DFT results

[r²SCAN with HSE06 band edges] α-quartz SiO2 (P3221), Ag on Si's site, with the pure elements as reservoirs (remark: not converged with the cell's size; not checked against measurements): formation energy ΔEf with the Fermi level at the center of the bandgap = 11.76 eV, most stable charge state with the Fermi level at midgap = -1 e
[rev-vdW-DF2 with HSE06 band edges] hexagonal La2O3 (#164), interstitial Pd atom, Δμi = 0 for all elements, relative to the elemental phases (remark: a lower state may be missing; not checked against measurements): formation energy ΔEf with the Fermi level at the center of the bandgap = 3.47 eV, most stable charge state with the Fermi level at midgap = 0.00 e
[r²SCAN with HSE06 band edges] 3C-SiC, Si-site Au, Δμi = 0 for all elements, relative to the elemental phases (remark: not checked against measurements): formation energy ΔEf with the Fermi level at the center of the bandgap = 6.46 eV, most stable charge state with the Fermi level at midgap = 0.00 e
[rev-vdW-DF2 with HSE06 band edges] ScAl7N8 (#8), Sc-site Ga, ordered structure, atoms exchanged with the bulk elements (remark: not checked against measurements): formation energy ΔEf with the Fermi level at the center of the bandgap = 1.69 eV, most stable charge state with the Fermi level at midgap = 0.00 e
[HSE06] cubic GaAs, Ga-site K, Δμi = 0 for all elements, relative to the elemental phases (remark: not checked against measurements): formation energy ΔEf with the Fermi level at the center of the bandgap = 3.67 eV, most stable charge state with the Fermi level at midgap = -1 e, energy of formation for net charge -1 with the electron chemical potential at the VBM = 4.35 eV, energy of formation for net charge -2 with the electron chemical potential at the VBM = 5.08 eV
[rev-vdW-DF2 with HSE06 band edges] ferroelectric LiTaO3, Li-site Mg, Δμi = 0 for all elements, relative to the elemental phases (remark: not checked against measurements): formation energy ΔEf with the Fermi level at the center of the bandgap = -1.64 eV, most stable charge state with the Fermi level at midgap = 1 e
[rev-vdW-DF2 with HSE06 band edges] h-BN (#194), B-site Pt, Δμi = 0 for all elements, relative to the elemental phases (remark: not converged with the cell's size; not checked against measurements): formation energy ΔEf with the Fermi level at the center of the bandgap = 8.94 eV, most stable charge state with the Fermi level at midgap = 0.00 e
[rev-vdW-DF2 with HSE06 band edges] α-GeTe (#160), interstitial Ag atom, Δμi = 0 for all elements, relative to the elemental phases (remark: a lower state may be missing; not checked against measurements): formation energy ΔEf with the Fermi level at the center of the bandgap = 1.42 eV, most stable charge state with the Fermi level at midgap = 1 e
[HSE06] 2H-MoS2 (P63/mmc), Ru on Mo's site, with the pure elements as reservoirs (remark: a hybrid suits this metal reservoir poorly; not checked against measurements): formation energy ΔEf with the Fermi level at the center of the bandgap = 2.78 eV, most stable charge state with the Fermi level at midgap = 0.00 e, energy of formation for net charge +1 with the electron chemical potential at the VBM = 2.46 eV, energy of formation for net charge 0 with the electron chemical potential at the VBM = 2.78 eV
[rev-vdW-DF2 with HSE06 band edges] Pb2ZrTiO6 (R3m), As on Pb's site, on the 3a site with 9 O neighbours at a mean 2.77 Å, with the pure elements as reservoirs (remark: not checked against measurements): formation energy ΔEf with the Fermi level at the center of the bandgap = 0.62 eV, most stable charge state with the Fermi level at midgap = 1 e
[r²SCAN with HSE06 band edges] CuAu-ordered GaAlAs2 (#115), Ga-site C, ordered structure, atoms exchanged with the bulk elements (remark: not checked against measurements): formation energy ΔEf with the Fermi level at the center of the bandgap = 5.03 eV, most stable charge state with the Fermi level at midgap = 1 e
[r²SCAN+rVV10 with HSE06 band edges] Al2SbAs (P-4m2), interstitial Mg, an ordered alloy, with the pure elements as reservoirs (remark: a lower state may be missing; not checked against measurements): formation energy ΔEf with the Fermi level at the center of the bandgap = 0.70 eV, most stable charge state with the Fermi level at midgap = 2 e
[HSE06] diamond-cubic Ge, substitutional W, Δμi = 0 for all elements, relative to the elemental phases (remark: an unsure finite-size correction; a hybrid suits this metal reservoir poorly; not checked against measurements): formation energy ΔEf with the Fermi level at the center of the bandgap = 3.71 eV, most stable charge state with the Fermi level at midgap = 0.00 e, energy of formation for net charge 0 with the electron chemical potential at the VBM = 3.71 eV, energy of formation for net charge -1 with the electron chemical potential at the VBM = 4.41 eV
[rev-vdW-DF2 with HSE06 band edges] hafnon (HfSiO4), Hf-site Y, Δμi = 0 for all elements, relative to the elemental phases (remark: not checked against measurements): formation energy ΔEf with the Fermi level at the center of the bandgap = 0.29 eV, most stable charge state with the Fermi level at midgap = -1 e
[rev-vdW-DF2 with HSE06 band edges] ferroelectric orthorhombic HfO2, interstitial Al atom, Δμi = 0 for all elements, relative to the elemental phases (remark: a lower state may be missing; not checked against measurements): formation energy ΔEf with the Fermi level at the center of the bandgap = 1.25 eV, most stable charge state with the Fermi level at midgap = 3 e
[HSE06] zinc-blende GaP (#216), interstitial H atom, Δμi = 0 for all elements, relative to the elemental phases (remark: not checked against measurements): formation energy ΔEf with the Fermi level at the center of the bandgap = 1.61 eV, most stable charge state with the Fermi level at midgap = 1 e, energy of formation for net charge +1 with the electron chemical potential at the VBM = 0.48 eV, energy of formation for net charge -1 with the electron chemical potential at the VBM = 3.06 eV